AlSb (face: (1 1 0), atoms: as cut) was studied in a search for surface states (r2SCAN+rVV10), where its calculated gap at the face equals 0.62 eV.
Mg23ZnSb4As4N8 [Amm2, No. 38] (face: (0 1 0)) was studied in a search for surface states (r2SCAN), where its calculated gap at the face equals 1.21 eV.
Within a search for surface states (r2SCAN), GaAl3O6 [R-3, No. 148] is found to have a calculated gap at the face of 4.43 eV.